DFT results

thallium strontium tin oxide Tl2SrSnO6 [R3]
functional: r²SCAN
computed direct band gap with SOC: 0.76 eV

Ag5Zn2Ga2 intermetallic [P-1]
functional: r²SCAN
avg. Bader vol. (Ag): 17.6 Å^3
avg. Bader vol. (Zn): 13.9 Å^3
avg. Bader vol. (Ga): 16.0 Å^3

Fr2NbAt6 [I4/mmm]
functional: r2SCAN+rVV10
E_hull: 0.0 meV/atom
calculated density: 7.20 g/cm3
heat of formation with spin-orbit effects included: -0.805 eV atom⁻¹

Sr2MgAu4Al3 intermetallic [P-4m2]
functional: r²SCAN
nearest-neighbour Au–Al distance: 2.56 Å
nearest-neighbour Mg–Au distance: 2.69 Å
nearest-neighbour Sr–Au distance: 3.42 Å

lithium silver chloride LiAg4Cl7 [Cm]
functional: r²SCAN
nearest-neighbour Li–Cl distance: 2.43 Å
nearest-neighbour Ag–Cl distance: 2.51 Å

Sc4SiSb [P21/m]
functional: r²SCAN
avg. Bader vol. (Sc): 14.3 Å^3
avg. Bader vol. (Si): 31.9 Å^3
avg. Bader vol. (Sb): 39.1 Å^3

strontium palladium platinum boride Sr3PdPt6B2 [R-3m]
functional: r²SCAN
density of states at the Fermi energy: 0.17 per eV per atom

scandium iron carbide ScFeC2 [Amm2]
functional: r2SCAN+SOC
magnetocrystalline anisotropy constant: 0.17 MJ/m³
E_MCA: 0.045 meV per magnetic atom

calcium lanthanum niobium oxide CaLa2NbO6 [R-3]
functional: r²SCAN
2p orbital population per O atom (occupied states): 4.9
centroid of the occupied O 2p PDOS (E_VBM = 0): -5.17 eV

scandium palladium silicide Sc3PdSi3 [C2/m]
functional: r²SCAN
E_form: -0.93 eV atom⁻¹

Zr2Ga3 intermetallic [Fdd2]
functional: r²SCAN
V_zz(Zr): -1.85 ×10²¹ V/m²
asymmetry parameter of the electric field gradient at Zr: 0.87
magnitude of C_Q(Zr): 7.85 MHz
highest NQR transition frequency for Zr: 2.12 MHz

C4H5N3BrCl [P-1]
functional: r2SCAN+rVV10
E_form: -0.18 eV atom⁻¹

C8H14N4S [P-1]
functional: r2SCAN+rVV10
computed energy gap: 3.56 eV

Ba4GeSb [Pnma]
functional: r²SCAN
computed SOC-corrected band gap: 0.00 eV

FeTi3Sn2(PO4)6 [P1]
functional: r2SCAN+U
pressure coefficient of the band gap dE_g/dP: 34.8 meV/GPa
computed volumetric deformation potential of the energy gap: -1.71 eV
computed direct-gap volume deformation potential a_V: -1.84 eV
d(log moment)/d(log volume): 0.05
hydrostatic bulk modulus: 49.2 GPa

NiCuAs [P4/nmm]
functional: r²SCAN
reflectance (λ = 450 nm): 43 %
reflectance (λ = 550 nm): 48 %
reflectance (λ = 633 nm): 54 %
reflectance (λ = 650 nm): 54 %

Cs4K2SbAs [P-6m2]
functional: r2SCAN+rVV10
magnitude of C_Q(As): 8.18 MHz
highest NQR transition frequency for As: 4.09 MHz

YAgSn2 intermetallic [P4/mmm]
functional: r²SCAN
density of states at the Fermi energy: 0.41 per eV per atom

Pt3Cu3Ga2 [Pmmm]
functional: r²SCAN
E_form: -0.42 eV atom⁻¹

Co5Ga intermetallic [C2/m]
functional: r²SCAN
3d orbital population per Co atom (occupied states): 7.8
occupied Co 3d band center relative to the Fermi level: -2.83 eV
4s orbital population per Ga atom (occupied states): 1.3
occupied Ga 4s band center relative to the Fermi level: -8.18 eV
4p orbital population per Ga atom (occupied states): 2.9
occupied Ga 4p band center relative to the Fermi level: -4.52 eV

Nb6MnRu intermetallic [I4/mmm]
functional: r²SCAN
V_zz(Mn): -3.35 ×10²¹ V/m²
asymmetry parameter of the electric field gradient at Mn: 0.00
magnitude of C_Q(Mn): 26.7 MHz
highest NQR transition frequency for Mn: 8.01 MHz
V_zz(Ru): -6.77 ×10²¹ V/m²
asymmetry parameter of the electric field gradient at Ru: 0.00

C15H10CdO6 [P2/c]
functional: r²SCAN
r²SCAN energy gap without spin-orbit interaction: 2.58 eV

scandium iron zinc boride Sc2Fe5ZnB2 [P4/mbm]
functional: r²SCAN
volume: 11.9 Å^3/atom

Ti3Pd4Al2 intermetallic [C2/m]
functional: r²SCAN
largest sphere-integrated spin magnetic moment: 0.68 μ_B

ScPt2Sn intermetallic [Fm-3m]
functional: r²SCAN
position of the reflectivity dip: 450 nm
R at the reflectance dip: 30 %

PbCdIn2Br6 [P4mm]
functional: r2SCAN shifted to the HSE06 gap+SOC
absorption threshold for vertical transitions at α = 1 μm⁻¹: 2.98 eV
computed blueshift of the absorption onset from the bandgap: 0.38 eV
absorption threshold for vertical transitions at α = 10 μm⁻¹: 3.13 eV
direct optical absorption coefficient α at λ = 589 nm: 0.00 per μm
photovoltaic efficiency limit of a 0.5 μm film from direct optical transitions: 4.1 %

VSbO2F6 [P-1]
functional: r2SCAN+rVV10
m_e* (3° from [10−1]): 6.7 m0

SrAg(SeO3)2 [C2/c]
functional: r2SCAN shifted to the HSE06 gap
static refractive index n(0): 1.96
ion-clamped dielectric constant: 3.82
refractive index at 589 nm: 2.24
birefringence in the long-wavelength limit: 0.395
birefringence at a wavelength of 589 nm: 0.988
absorption threshold for vertical transitions at α = 1 μm⁻¹: 2.28 eV

NiAsSe [Pca21]
functional: r²SCAN
worst-axis ρ_0λ: 16.4 ×10⁻¹⁶ Ω m²

Rh2O3(III)
functional: r2SCAN+SOC
valence-band spin splitting: 0.00 meV
α (VB spin splitting): 0.00 eV Å
conduction band spin-splitting energy: 0.00 meV
CB spin-splitting coefficient α: 0.00 eV Å

Sr2Co5B4 [Fmmm]
functional: r²SCAN
magnetic moment per atom: 0.04 Bohr magnetons per atom

FeAl2TeO8 [Cmmm]
functional: r2SCAN+U
5p orbital population per Te atom (occupied states): 1.3
centroid of the occupied Te 5p PDOS (E_VBM = 0): -6.54 eV
2p orbital population per O atom (occupied states): 5.0
centroid of the occupied O 2p PDOS (E_VBM = 0): -3.41 eV